First-principles data

r2SCAN meta-GGA run on P replacing Ni at the (110) twin boundary in NiSi with the MnP structure, X_Ni substitutional at the GB, distance to GB plane 2.9 Å, one X atom per 0.68 nm² (remark: not checked against measurements) finished: E_seg relative to a substitutional site in bulk NiSi (negative if bound) = -0.61 eV